Calculated properties

crystal, space group, case, functional, result
RbNaTiS3, Cmcm, -, r²SCAN + spin-orbit coupling, spin splitting of the valence band 0.00 meV; valence-band spin-splitting coefficient α 0.00 eV Å; spin splitting of the conduction band 0.00 meV; spin-splitting coefficient α for conduction electrons 0.00 eV Å
YMgZr2Ir4, R-3m, -, DFT-r2SCAN, Re ε_r at 633 nm wavelength -1.6; imaginary permittivity ε″ at 633 nm 14
NbLaBa₂O₆, No. 14, -, DFT-r2SCAN, formation energy from the elements -3.30 eV per atom
IrCl₆F₂, No. 14, 193Ir Mössbauer spectrum, r²SCAN+rVV10, Ir Mössbauer isomer shift with respect to iridium metal -0.92 mm/s
C₂₄H₂₆Br₂Si₂, No. 2, -, r²SCAN+rVV10, E_hull 214 meV/atom; cohesive energy (E_coh) 4.78 eV per atom; mass per unit volume 1.48 g cm⁻³
C₄H₁₀SeSn, No. 14, -, r²SCAN+rVV10, C–H nearest-neighbor distance 1.09 Å; C–Se nearest-neighbor distance 1.95 Å; Sn–C nearest-neighbor distance 2.15 Å
Bi₂SrBaO₆, No. 4, -, r²SCAN + spin-orbit coupling, r2SCAN band gap with spin-orbit coupling 0.59 eV
RaGaBO₃F₂, No. 176, -, DFT-HSE06, calculated minimum direct band gap 7.22 eV; calculated energy gap including spin-orbit interaction 6.85 eV; calculated lowest direct energy gap with spin–orbit effects 7.14 eV
BaLaAgSe3, Pnma, -, r²SCAN+rVV10 shifted to the HSE06 gap, refractive index in the long-wavelength limit 2.63; optical dielectric constant 6.92; refractive index at a wavelength of 589 nm 2.91; double refraction at long wavelengths 0.023; double refraction for 589 nm light 0.027; direct absorption onset at α = 1 μm⁻¹ 2.28 eV
MoTa₃, No. 71, -, DFT-r2SCAN, R(450 nm) 51 %; R(550 nm) 50 %; R(633 nm) 54 %; R(650 nm) 55 %
GaCuIrMn, No. 216, -, DFT-r2SCAN, net magnetic moment μ 0.00 Bohr magnetons per atom
La₂NF, No. 166, -, DFT-r2SCAN, formation energy from the elements -2.27 eV per atom
RuCaO₄, No. 60, -, DFT-r2SCAN, spacing between the uppermost valence band and the next one of like spin 0.00 eV
AuAgBaSb₂, No. 119, -, r²SCAN+rVV10, optical absorption per unit volume of a small spherical particle in water between 400 and 700 nm 14 μm²/μm³; optical absorption per unit volume of a small spherical particle in water between 700 and 1350 nm 4.6 μm²/μm³
Zn₂La₄S, No. 12, -, DFT-r2SCAN, mean atomic volume 29.6 Å³ per atom
YMg14Mn, Amm2, -, DFT-r2SCAN, yttrium 4d occupation number per atom 3.1; Y 4d-band center vs. E_F (occupied states) -1.28 eV; manganese 3d occupation number per atom 5.5; Mn 3d-band center vs. E_F (occupied states) -3.65 eV